Crystal & System & Functional & Remark & Result \\
\hline
O vacancy with added NH near the interface of amorphous HfO$_{2}$ on amorphous InGaZn$_{4}$O$_{7}$ & a-HfO$_{2}$ side of interface 1, d = 0.2 Å & TASK & one site in one model; a metastable level in HSE06; the glass itself may hold the carrier; the passivant doesn't stay bonded at the defect; includes a wider rearrangement of the stack; the same calculation in HSE06 missed its lab check & transition level above valence band of amorphous InGaZn4O7 (+3/+2) 1.42 eV; transition level above valence band of amorphous InGaZn4O7 (+2/+1) 1.81 eV \\
interstitial H near the a-Al$_{2}$O$_{3}$/a-InGaZn$_{4}$O$_{7}$ interface & d = 2.2 Å from interface 1 into a-InGaZn$_{4}$O$_{7}$, bonding: 1 O (q = +1), 2 Ga (q = -1) & HISS & one site in one model; a metastable level in HSE06; the same calculation in HSE06 missed its lab check & transition level above valence band of amorphous InGaZn4O7 (0/-1) 2.06 eV \\